compound	space group	system	theory	remark	result
MnSn2NbO8	Cmmm, no. 65	(100) face, top layer 2 O, then MnSn2NbO4, from the bulk band edges	r2SCAN+U	-	E_vac − E_CBM 6.11 eV
La2Se2S	Cmc21	(010) surface, ending in Se over La	r2SCAN+rVV10	-	E_surf 0.90 J/m2
Ti2Rh2SbAs	Pm	Ge on As's site, site 1a at 0.25 0 0.24, in the growth that favours it most	r2SCAN with HSE06 band edges	-	defect formation energy at the valence band maximum (q = 0) 0.49 eV; defect formation energy at the valence band maximum (q = -1) 0.50 eV
Cs2Pd(N3)4	P2_1/c, no. 14	O at the N position, site 4e at 0.23 0.52 0.08	r2SCAN with HSE06 band edges	-	(+/0) charge transition level above the VBM 1.47 eV; donor ionization energy (+/0) 1.53 eV; acceptor ionization energy (0/-) 1.86 eV; (0/-) charge transition level below the CBM 1.14 eV
LaSi2P6	Cmc2_1, no. 36	Si vacancy, site 8b at 0.17 0.18 0.19	r2SCAN with HSE06 band edges	-	unpaired-spin count for q = +1 1; unpaired-spin count for q = 0 0.00; unpaired-spin count for q = -2 0.00
Ge2SbTe4	C2/m, no. 12	(001) face, top layer a half-occupied layer of Ge, then Te	r2SCAN+rVV10	-	mean surface energy γ 0.35 J/m2; mean surface stress (f_xx + f_yy)/2 (tension positive) -0.1 N/m
Ba2VN3	Cmce, no. 64	neutral N vacancy, site 8f at 0 0.1 0.37, N-rich	r²SCAN	-	formation energy E_f 3.25 eV
InGaZnO4	P2/m, no. 10	Al-vacancy pair (Al_Zn–V_In), an ordered alloy	PBE0	Al_Zn–v_In(+1) can rearrange into a lower defect; the host may rearrange around Al_Zn–v_In(+1); Al_Zn–v_In can rearrange into a lower defect; the host may rearrange around v_In(0)	binding energy of the complex ((Al_Zn–V_In)⁺ from Al_Zn⁺ + V_In⁰, energy released on pairing) 0.22 eV
BaCuO2	Cmcm, no. 63	(010) face, top layer Ba, then 2 O	r²SCAN	-	outward displacement of the outermost Ba atoms relative to the slab centre -0.16 Å
Bi3PdO7	C222_1, no. 20	(001) face, top layer Bi2O3, then 2 O	r²SCAN	-	work function 4.83 eV
GaCrNbO6	P4_2nm, no. 102	(110) face, top layer 3 O, then Ga2Cr2Nb2O6, from the bulk band edges	r²SCAN	-	E_vac − E_CBM 6.15 eV
CaFeOSe	Cmc21	(110) surface, ending in CaSe over CaSe, from the bulk band edges	HSE06	-	VBM depth below vacuum 5.09 eV
La4SnBi2	I-42d, no. 122	(110) face, top layer a half-occupied layer of La, then Bi	r2SCAN+rVV10	-	mean of the two principal surface stresses (tension positive) 0.6 N/m
ordered Hf0.5Zr0.5O2	P-4m2, no. 115	(102) face, top layer a half-occupied layer of O, then a half-occupied layer of O and Zr, from the bulk band edges	r²SCAN	-	E_vac − E_CBM 3.41 eV
3C-SiC	-	interstitial Zr diffusion, +4 charge state	RPA+ on HSE06's orbitals	In r2SCAN a form with the displaced host atom further from the guest, or the host further rearranged, lies up to 0.5 eV below the lowest compact form; this method missed its lab check	energy barrier for migration in three dimensions 2.62 eV
α-Al2O3	R-3c, no. 167	Si-Ti pair (Si_Al–Ti_Al)	HSE06	some electrons of Si_Al(-3) may be the host's own	binding energy of the complex (E_F at the CBM, energy released on pairing) -0.25 eV